Q: What does r²SCAN give for BaPt2In2 in I4/mmm?
A: The principal component of the electric field gradient at the barium site is 9.81 ×10²¹ V/m², the asymmetry parameter η of the Ba EFG tensor is 0.00, the magnitude of C$_Q$(Ba) is 56.0 MHz and the highest-frequency Ba NQR line is 28.0 MHz.

Q: What does r²SCAN give for W$_2$NiB$_2$ in #127?
A: The principal component of the electric field gradient at the boron site is -0.44 ×10²¹ V/m², the asymmetry parameter η of the B EFG tensor is 0.17, the magnitude of C$_Q$(B) is 0.433 MHz and the highest-frequency B NQR line is 0.218 MHz.

Task: estimate the r²SCAN result for silver orthoborate (Ag$_3$BO$_3$) in #155.
Answer: principal component of the electric field gradient at the silver site -14.4 ×10²¹ V/m², asymmetry parameter η of the Ag EFG tensor 0.23, principal component of the electric field gradient at the boron site 2.63 ×10²¹ V/m², asymmetry parameter η of the B EFG tensor 0.00, magnitude of C$_Q$(B) 2.58 MHz and highest-frequency B NQR line 1.29 MHz

Q: What does r²SCAN give for LaYRu2Zn in Imm2?
A: The principal component of the electric field gradient at the lanthanum site is 5.65 ×10²¹ V/m², the asymmetry parameter η of the La EFG tensor is 0.73, the magnitude of C$_Q$(La) is 28.2 MHz, the highest-frequency La NQR line is 5.69 MHz, the principal component of the electric field gradient at the yttrium site is 6.45 ×10²¹ V/m² and the asymmetry parameter η of the Y EFG tensor is 0.87.

Task: estimate the r2SCAN+U result for VPO$_4$·H$_2$O in #15.
Answer: principal component of the electric field gradient at the vanadium site 3.98 ×10²¹ V/m², asymmetry parameter η of the V EFG tensor 0.84, magnitude of C$_Q$(V) 5.00 MHz, highest-frequency V NQR line 0.990 MHz, principal component of the electric field gradient at the hydrogen site 2.53 ×10²¹ V/m² and asymmetry parameter η of the H EFG tensor 0.07

Task: estimate the r2SCAN+U result for Ba$_2$CrO$_4$ in #11.
Answer: principal component of the electric field gradient at the chromium site -3.21 ×10²¹ V/m², asymmetry parameter η of the Cr EFG tensor 0.21, magnitude of C$_Q$(Cr) 11.6 MHz and highest-frequency Cr NQR line 5.87 MHz

Task: estimate the r2SCAN+rVV10 result for La$_5$AsS$_5$ in #12.
Answer: principal component of the electric field gradient at the arsenic site -0.82 ×10²¹ V/m², asymmetry parameter η of the As EFG tensor 0.88, magnitude of C$_Q$(As) 6.14 MHz and highest-frequency As NQR line 3.44 MHz

Task: estimate the r2SCAN+rVV10 result for MoTeS in #160.
Answer: principal component of the electric field gradient at the sulfur site -4.85 ×10²¹ V/m², asymmetry parameter η of the S EFG tensor 0.00, magnitude of C$_Q$(S) 8.14 MHz and highest-frequency S NQR line 4.07 MHz

Q: What does r²SCAN give for Th2Zn17-type Sm$_2$Fe$_{15}$Al$_2$?
A: The principal component of the electric field gradient at the aluminum site is 0.68 ×10²¹ V/m², the asymmetry parameter η of the Al EFG tensor is 0.00, the magnitude of C$_Q$(Al) is 2.42 MHz and the highest-frequency Al NQR line is 0.726 MHz.

Task: estimate the r²SCAN result for CrCo$_2$Ir in #63.
Answer: principal component of the electric field gradient at the chromium site 1.20 ×10²¹ V/m², asymmetry parameter η of the Cr EFG tensor 0.91, magnitude of C$_Q$(Cr) 4.36 MHz, highest-frequency Cr NQR line 2.46 MHz, principal component of the electric field gradient at the cobalt site 1.32 ×10²¹ V/m² and asymmetry parameter η of the Co EFG tensor 0.42

Task: estimate the r²SCAN result for V$_4$MnAl in #12.
Answer: principal component of the electric field gradient at the manganese site 1.86 ×10²¹ V/m², asymmetry parameter η of the Mn EFG tensor 0.72, magnitude of C$_Q$(Mn) 14.9 MHz, highest-frequency Mn NQR line 4.12 MHz, principal component of the electric field gradient at the aluminum site 0.51 ×10²¹ V/m² and asymmetry parameter η of the Al EFG tensor 0.26

Task: estimate the r²SCAN result for Co$_2$NiAl$_4$ in #166.
Answer: principal component of the electric field gradient at the cobalt site -0.27 ×10²¹ V/m², asymmetry parameter η of the Co EFG tensor 0.00, magnitude of C$_Q$(Co) 2.77 MHz, highest-frequency Co NQR line 0.594 MHz, principal component of the electric field gradient at the nickel site 0.48 ×10²¹ V/m² and asymmetry parameter η of the Ni EFG tensor 0.00

Task: estimate the r²SCAN result for In$_3$SeS$_3$ in #217.
Answer: principal component of the electric field gradient at the indium site -10.5 ×10²¹ V/m², asymmetry parameter η of the In EFG tensor 0.07, magnitude of C$_Q$(In) 196 MHz, highest-frequency In NQR line 32.7 MHz, principal component of the electric field gradient at the selenium site -2.83 ×10²¹ V/m² and asymmetry parameter η of the Se EFG tensor 0.00

Q: What does r²SCAN give for Ca$_3$Pt$_3$CuAs$_4$ in #47?
A: The principal component of the electric field gradient at the copper site is -1.48 ×10²¹ V/m², the asymmetry parameter η of the Cu EFG tensor is 0.63, the magnitude of C$_Q$(Cu) is 7.88 MHz and the highest-frequency Cu NQR line is 4.20 MHz.

Task: estimate the r²SCAN result for Na2(SH)(SeH) in Pmc21.
Answer: principal component of the electric field gradient at the sulfur site 18.7 ×10²¹ V/m², asymmetry parameter η of the S EFG tensor 0.01, magnitude of C$_Q$(S) 31.3 MHz and highest-frequency S NQR line 15.7 MHz

Task: estimate the r²SCAN result for YRhInAl$_4$ in #123.
Answer: principal component of the electric field gradient at the aluminum site 4.50 ×10²¹ V/m², asymmetry parameter η of the Al EFG tensor 0.49, magnitude of C$_Q$(Al) 15.9 MHz and highest-frequency Al NQR line 4.58 MHz